| Crystal | Symmetry | System | Functional | Remark | r$_{min}$(Sc–N), charge state q = 0 [Å] | Displacement of Sc from the lattice site in charge state 0 [Å] | r$_{min}$(Sc–N), charge state q = -1 [Å] | Displacement of Sc from the lattice site in charge state -1 [Å] | r$_{min}$(Sc–N), charge state q = -2 [Å] | Displacement of Sc from the lattice site in charge state -2 [Å] |
|---|---|---|---|---|---|---|---|---|---|---|
| Si$_2$CN$_4$ | Aea2 | point defect Sc$_\text{C}$ | r2SCAN meta-GGA | this charge state isn't settled | 1.91 | 1.57 | 1.85 | 1.70 | 1.88 | 1.64 |